According to r2SCAN+rVV10, t-PbZr₀.₅Ti₀.₅O₃(001) (space group P4mm) between TiN(001) electrodes in short circuit (16 cation planes thick, ending in (Zr,Ti)O2 below and PbO above, ordered alloy, rock-salt TiN strained to fit the film, abrupt single-domain model, polarized away from the top interface) (remark: not checked against measurements; the electrode is strained by up to 5.5%; carriers spilled into the film in r2SCAN+rVV10, so barriers and fields reflect a pinned band edge, not the interface) has an out-of-plane polarization in the film's middle as a share of the bulk's of 96 %.
According to r2SCAN+rVV10, a short-circuited Mo(110)/wurtzite Al₀.₆₇Sc₀.₃₃N(0001)/Mo(110) capacitor (8 cation planes thick, ordered alloy with zigzag chains of the rarer cation, bcc Mo strained to fit the film, abrupt single-domain model, with Al in place of all the outermost cations at its top interface, polarized away from the top interface) (remark: not checked against measurements) has an out-of-plane polarization in the film's middle as a share of the bulk's of 103 %.
According to r2SCAN+rVV10, a zero-bias junction of w-Zn₀.₆₇Mg₀.₃₃O(0001) with N-terminated ZrN(111) on both sides (ferroelectric: 8 cation layers, single domain, ordering: zigzag minority-cation chains, electrodes: rock-salt ZrN strained to the ferroelectric, interfaces: abrupt) (remark: not checked against measurements; an electrode reconstructed; a band edge is near the Fermi level in r2SCAN+rVV10, so carriers may spill into the film) has an out-of-plane polarization in the film's middle as a share of the bulk's of 98 %.
According to r2SCAN+rVV10, a shorted capacitor of polar (Pca21) Hf0.5Zr0.5O2 (001) on Ti-ended TiN(111) and under Ir(111) (8 cation planes thick, ordered alloy, rock-salt TiN and fcc Ir strained to fit the film, abrupt single-domain model, polarization counted from cubic fluorite, polarized toward the top interface) (remark: not checked against measurements; the top electrode is strained by up to 6.9%) has an out-of-plane polarization in the film's middle as a share of the bulk's of 127 %.
At the r2SCAN+rVV10 level, a ferroelectric o-phase (Pca21) Hf₀.₅Zr₀.₅O₂ (001) layer between two grounded O-terminated IrO₂ (100) contacts (8 cation planes thick, ordered alloy, rutile IrO2 strained to fit the film, abrupt single-domain model, polarization counted from cubic fluorite, with 1 O added for each outermost cation at its top interface, polarized away from the top interface) (remark: not checked against measurements; the film became distorted at an interface) shows an out-of-plane polarization in the film's middle as a share of the bulk's of 54 %.
At the r2SCAN+rVV10 level, a zero-bias junction of w-Al₀.₈₆Sc₀.₁₄N(0001) with N-terminated NbN(111) on both sides (t = 8 cation layers, cation-ordered alloy (minority species in zigzag chains), NbN (B1) strained to lattice-match the film, monodomain state) (remark: not checked against measurements; an electrode reconstructed; an interface reacted) shows an out-of-plane polarization in the film's middle as a share of the bulk's of 97 %.
At the r2SCAN+rVV10 level, a shorted capacitor of wurtzite Ga0.67Sc0.33N (0001) between Rh(111) electrodes (8 cation planes thick, ordered alloy with zigzag chains of the rarer cation, fcc Rh strained to fit the film, abrupt single-domain model) (remark: not checked against measurements) shows an out-of-plane polarization in the film's middle as a share of the bulk's of 101 %.
According to r2SCAN+rVV10, a shorted capacitor of wurtzite Al0.67Sc0.33N (0001) between Ru(0001) electrodes (8 cation planes thick, ordered alloy with zigzag chains of the rarer cation, hcp Ru strained to fit the film, abrupt single-domain model, with 1 N added for each outermost cation at its top interface, polarized toward the top interface) (remark: not checked against measurements) has an out-of-plane polarization in the film's middle as a share of the bulk's of 103 %.